DFT results

r2SCAN gives CdGeN2 in Pmc21 an electronic permittivity by r2SCAN of 6.54.
r2SCAN+U gives Al$_2$MoO$_6$ in Pbcn, no. 60 a volume of 9 Å³ per atom.
r2SCAN gives Co5Ni7 in P4/mmm a largest atomic moment of 2.02 μB, a magnetisation of 1.32 T, a size of the spin polarisation at Fermi level of 68 % and a lead of parallel spins over the best other order of 50 meV per magnetic atom.
r2SCANh gives CoLa$_3$O$_7$ in Cmcm, no. 63 a magnetic moment of 0.2 μB per atom.
r2SCAN gives the (11$\bar{1}$) MgS$_8$Sc$_6$ surface in P$\bar{1}$, no. 2 a surface energy of 0.7 J/m².
HSE06 predicts that Na2Zn2Se3 in C2/c has a theoretical least direct gap of 2.57 eV.
In the lab, In0.5Ga1.5O3 (alloy) shows a band gap of 4.55 eV (PLD film). HSE06 gives ordered In$_{0.5}$Ga$_{1.5}$O$_3$ in Cm, no. 8 a theoretical band gap of 3.7 eV.
r2SCAN+U gives Pb2HfTiO6 in I4mm a formation energy of -2.7 eV per atom.